Simulation summary

We ran DFT-HSE06 on the point defect Pt_Ge in diamond-cubic germanium (at the measured lattice, charge +1, spin 1/2, about C3v symmetry, nucleus: Ge with 1 Pt at 2.41 Å and 3 Ge at 2.46 Å, 2.41 Å from the atom with the most spin) (remark: sensitive to the k-mesh; rough, as it's sensitive to the k-mesh; the isotropic part lacks core polarization) and found that its isotropic hyperfine coupling A_iso of the ⁷³Ge nucleus is -66.8 MHz and its anisotropic ⁷³Ge hyperfine coupling constant b (A∥ = a + 2b) is -10.1 MHz.
We ran PBEsol on HSE06 geometries on Si on Ge's site next to a vacancy of Ge in rutile GeO2 (space group P42/mnm) (charge -3, spin 1/2, about C1 symmetry, nucleus: Ge with 6 O at 1.86 to 1.91 Å, 4.37 Å from the atom with the most spin) (remark: the isotropic part lacks core polarization) and found that its isotropic hyperfine coupling A_iso of the ⁷³Ge nucleus is 1.04 MHz and its anisotropic ⁷³Ge hyperfine coupling constant b (A∥ = a + 2b) is -0.02 MHz.